Computed values

Formula, Symmetry, Case, Method, Volume [Å³ per atom]
Ta7 Ti1, P4/mmm, -, EAM (force field), 18
SrHgSn, P63mc, -1% uniaxial strain along [0001], PET-MAD-S 1.6 (machine-learned potential), 29